Crystal, Symmetry, System, Functional, Remark, Result, expt.
Ta₃Nb₂, R3̄m, on the lattice of Ta3Mo2, DFT (r2SCAN), -, mean density of states in a window of roughly ±0.2 eV centred on EF 1.201 states/eV per atom, -
SiC, Imm2, at 8 GPa, PBEsol on HSE06 bands+SOC, doubtful, "300 K hole mobility μp, avg. over crystal directions 778.3 cm2/V·s", "SiC (phase not stated) at ambient pressure: hole mobility = 40 cm²/(V s) (300 K, drift mobility, purest material)"
RbVI₃, P6₃/mmc, -, LDA+U, not the ground state; doubtful, hole effective mass (harmonic mean over directions) 4.968 m_0, -
Cr2MoFe, R-3m, -, DFT-PBEsol, -, cell length a 4.109 Å; lattice constant c 9.975 Å; theoretical density 8.735 g/cm3; average distance from each atom to its closest neighbor 2.488 Å, -